Calculated properties

formula; symmetry; system; method; total spin moment m_s of the cell [μB]; maximum local spin moment [μB]
KAgZrF₆; P312; neutral interstitial H atom, periodic cell with 27 atoms; OFR2; 1; 0.252